According to rev-vdW-DF2 on r2SCAN+rVV10 geometries, one Ar atom on free-standing monolayer h-BN with a ten-atom hole (two fused rings) whose 8 rim atoms each carry one H (the relaxed defect's two sides differ, and one is called the upper) (remark: r2SCAN+rVV10 missed its lab check on the few such cases measured; partly strain, at r2SCAN+rVV10's lattice constant) has a permeation transition-state energy relative to the gas phase of 0.175 eV and a barrier to pass through the sheet from its physisorption well on the upper side of 0.27 eV.
At the rev-vdW-DF2 level, an ordered monolayer of the sulfonic acid C12H26O3S (R-SO3H → RSO3* + H*, R = dodecyl, H* on a surface anion) on bare α-Al2O3(0001) slab (remark: this kind of calculation missed its lab check) shows a surface density that minimises the energy per adsorbed molecule (2.56, 3.41 and 5.11 compared) of 3.41 molecules/nm².
At the PBE0-D3(BJ) level, gaseous ZnH(NH2) shows a dipole moment μ of 0.82 D, an ε_HOMO of -6.85 eV, a theoretical energy difference between the LUMO and the HOMO of 6.47 eV, a zero-point vibrational energy (ZPVE) of 81.0 kJ mol⁻¹, a standard molar entropy S°_m(298 K) of 260 J/(mol K) and a strongest IR band position (harmonic) of 325 cm⁻¹.
At the DD-RSH-CAM level, Si on Zn's site in ZnTe [F-43m] shows a shortest Si–Te bond length, q = +2 of 2.54 Å, a Si displacement from the ideal lattice site, charge state +2 of 0.00 Å, a shortest Si–Te bond length, q = +1 of 2.62 Å, a Si displacement from the ideal lattice site, charge state +1 of 0.10 Å, a shortest Si–Te bond length, q = 0 of 2.64 Å and a Si displacement from the ideal lattice site, charge state 0 of 1.84 Å.
At the r2SCAN+rVV10 level, Sr-site-substituted SrZrO3 in the perovskite structure (2 Ba per 8 f.u.) (one quasi-random cell, stress-free, space group P21/m) (remark: not checked against measurements) shows an O character of the VBM of 0.96, a normalised weight w_Zr at the conduction band edge of 0.85, a normalised weight w_O at the conduction band edge of 0.07 and a normalised weight w_Sr at the conduction band edge of 0.06.
At the DFT-r2SCAN level, an In atom (bonded to 5 O; 3.86 Å from the defect) at interstitial H (charge -1; as a hydroxyl; nearest metals Ga at 2.5 Å, In at 2.6 Å, Ga at 2.8 Å, In at 3.2 Å and In at 3.3 Å) in amorphous InGaO_x (In/Ga = 1/1) (remark: such values missed their lab check, which had only other elements; a learned potential made the glass; metals trap two of the electrons, and in HSE06 such forms are almost never as stable as charge +1) shows an indium-115 quadrupolar coupling C_Q of 285 MHz and an EFG tensor asymmetry of 0.70.
According to LAK on r2SCAN geometries, an O atom (bonded to 1 In, 1 Ga and 2 Zn; 2.87 Å from the defect) at an O vacancy (charge 0; the missing O was bonded to 1 In, 1 Ga and 2 Zn; nearest metals Ga at 1.5 Å, Zn at 1.7 Å, In at 2.3 Å, Zn at 2.6 Å and Zn at 3.3 Å) in amorphous InGaZnO4 (remark: such values missed their lab check; a learned potential made the glass) has a ¹⁷O NMR quadrupolar coupling parameter C_Q of 1.26 MHz.
According to DFT-HSE06, the point defect Fe_Si in 4H-SiC [P6_3mc, #186] (4H polytype, charge -2, spin 2, on the hexagonal site of Si, about Cs symmetry, nucleus: Si with 4 C at 1.82 to 1.91 Å, 3.07 Å from the atom with the most spin, mean of 3 alike) (remark: sensitive to the k-mesh; the isotropic part lacks core polarization) has a ²⁹Si Fermi contact term of -6.52 MHz and a ²⁹Si anisotropic hyperfine parameter b (with A∥ = a + 2b) of -0.51 MHz.